Formula	Space group	System	expt.	Method	Computed band gap Eg [eV]
Hf3V3C5N	#123	-	-	HSE06	0.00
tetragonal scheelite BVO	#88	-	-	r2SCAN	2.42
Co2Al2Si	C2/m	-	-	HSE12	0.00
ordered Ge0.125Si0.875	#8	-	-	optB86b-vdW	0.56
boron nitride	#42	+2% biaxial strain in (010), no Poisson relaxation	unstrained BN (hexagonal, P63/mmc): band gap = 6.4 eV (approximate)	non-SCC DFTB+LJ (tight binding)	3.67
WZ aluminum arsenide	-	-	AlAs (phase not stated): band gap = 2.24 eV (4 K)	HSE03	2.25
YSc4AlN6	#164	-	-	r2SCAN0	1.97
Au2Ge2BiSb	#6	-0.5% [001] uniaxial strain	-	r2SCAN	0.00
AlGa3O4	C2	-	-	HSE06	3.47
NbSnSSe3	#156	-	-	LDA	0.00
La6Cu3Ni	Amm2	+0.5% uniaxial strain along [010]	-	HSE12s+SOC	0.00
RbIn4	#139	-	-	BEEF-vdW	0.00